Computed values

## Si4C3Ge (P-43m), neutral Ge vacancy, 64-atom cell, from the pure elements
PET-MAD-S 1.6 (machine-learned potential) results
ΔEf: 1.4 eV

## AuBe(001) surface (P2_13), 7.0 Å film
DFT (PBEsol) results
DOS within ~0.2 eV of EF: 0.309 states/eV per atom

## rhombohedral gallium fluoride
DFT (PBEsol) results
computed largest energy gap near the Fermi level: 4.622 eV
computed ε(lowest unoccupied) − ε(highest occupied): 4.622 eV
experiment: band gap 9.8 eV

## PdAsP (Cc)
DFT (PBEsol) results
mixing energy relative to PdAs2 and PdP2 in the C2/c structure: 26.34 meV atom⁻¹

## MoReSe4 (Pmma), free-standing 2D crystal, 1 layer
PBE+D3(BJ) results
DOS within ~0.2 eV of EF: 0.429 states/eV per atom

## Sr2HfRuO6 (I4/m)
DFT (PBEsol) results
a-axis length: 5.615 angstrom
c: 8.050 angstrom

## ZrSiC2 (P3m1), neutral point defect Si_Zr (site 3 of 3), 36-atom cell, from the pure elements
DFT-LDA results
remark: doubtful: it includes the strain energy of another functional's geometry
ΔEf: 0.2 eV

## NiAs-type chromium monotelluride(10-10) surface (P6_3/mmc), 3.5 Å film
r2SCAN meta-GGA results
magnetic moment: 2.0 μB per atom

## HfZrCN(11-20) surface (R3m), 6.5 Å film
DFT (PBEsol) results
work function: 3.4 eV

## indium (In) (Fm-3m), (001) facet, 9.2 Å film
r²SCAN+D4 results
surface formation energy: 0.5 J/m^2
experiment: In (I4/mmm): mean surface energy 0.63 J/m² (generally measured just below melting point)

## lead(II) sulfide (PbS), slab cut parallel to the (001) plane, about 15 Å thick, with Sn for the outermost Pb
DFT (PBE) results
computed direct band gap: 0.485 eV

## zinc-blende MgSe (F-43m)
r2SCAN meta-GGA results
a-axis length: 5.939 angstrom
density: 3.275 g/cm3
average nearest-neighbor distance: 2.572 angstrom
closest atom–atom distance: 2.572 angstrom
experiment: MgSe (halite type, Fm-3m): density 4.27 g/cm³

## indium monoselenide (InSe) (Pnnm), (010) facet, 11.1 Å film
WC results
remark: doubtful: it includes the strain energy of another functional's geometry
surface formation energy: 0.6 J/m^2

## RuNiAl2(110) surface (P4/mmm), 8.4 Å film
r2SCAN meta-GGA results
DOS within ~0.2 eV of EF: 0.470 states/eV per atom

## InGa2Al2As5 (R3m)
DFT (PBEsol) results
G_VRH: 37.19 GPa
Young's modulus E in the Hill approximation: 94.13 GPa
elastic constant C11: 122.3 GPa
elastic constant C12: 41.59 GPa
elastic constant C13: 34.96 GPa

## rock-salt sodium chloride(001) surface, 14.0 Å film
PBE0@PBE results
computed direct band gap: 7.165 eV
experiment: bulk NaCl (Fm-3m): band gap 8.75 eV

## NbReSi(10-10) surface (P-62m), 17.8 Å film
r2SCAN meta-GGA results
work function: 4.5 eV

## InAlAsSb (Pmm2)
PBE+D3(BJ) results
computed Eg: 0.2 eV

## Nb2W3Mo2 (C2/m), (100) surface, 9.9 Å film
DFT-LDA results
DOS within ~0.2 eV of EF: 0.765 states/eV per atom

## HfGeZr2O8 (P-42m)
DFT (PBE) results
mixing energy relative to HfZrO4 and GeZrO4 in the Pban structure: -37.06 meV atom⁻¹

## IGZO (InGaZnO4) (R3m), neutral point defect V_O (next to 3 In and 1 Zn), 28-atom cell
DFT (PBEsol) results
average outward displacement of the defect's nearest neighbors: -0.097 angstrom
maximum atomic displacement in the host lattice: 0.270 angstrom

## nickel gallium sulfide (NiGa2S4), neutral point defect V_Ni in a sheet, 28-atom cell
LDA+U results
work function: 5.5 eV

## wulfenite (PbMoO4) (I41/a), (001) surface, 15.4 Å film
rev-vdW-DF2 results
remark: doubtful: it includes the strain energy of another functional's geometry
surface formation energy: 0.4 J/m^2

## Mg2Cd2SeTe3 (C2), point defect Sb_Te (site 1 of 2), 16.7% Sb
r2SCAN meta-GGA results
computed largest energy gap near the Fermi level: 1.472 eV
computed ε(lowest unoccupied) − ε(highest occupied): 0.000 eV

## C15b Be5Au
DFT (PBEsol) results
DOS within ~0.4 eV of EF: 0.151 states/eV per atom

## ordered HfSe0.5Te1.5 (P3m1)
DFT (PBE) results
DOS within ~0.4 eV of EF: 0.341 states/eV per atom

## Bi2Sb2SeTe5(010) surface (Cm), 8.6 Å film
DFT (PBEsol) results
valence band maximum below the vacuum level: 4.8 eV

## In2GaAlN4 (P3m1), neutral point defect In_Ga, 32-atom cell
DFT (PBE) results
average outward displacement of the defect's nearest neighbors: 0.132 angstrom
maximum atomic displacement in the host lattice: 0.134 angstrom

## baddeleyite (zirconium dioxide), (010) facet, 7.9 Å film
DFT-LDA results
remark: doubtful: it includes the strain energy of another functional's geometry
surface formation energy: 2.6 J/m^2
experiment: ZrO2 (monoclinic, P21/c): mean surface energy 1.9 J/m² (surface enthalpy, derived from experimental data)

## In9Al2GaN12 (P31m)
PET-OMat-S (machine-learned potential) results
bulk modulus: 129 GPa

## IrPdSi2 (Pmn2_1)
PET-OMAD-S (machine-learned potential) results
G_VRH: 84.36 GPa
Young's modulus E in the Hill approximation: 221.4 GPa
VRH Poisson's ratio: 0.312

## silver nitrite (AgNO2) (Imm2), point defect Hg_Ag, 1 in 8
r²SCAN+D3(BJ) results
remark: doubtful: two programs disagree under rev-vdW-DF2
lattice constant b: 6.392 angstrom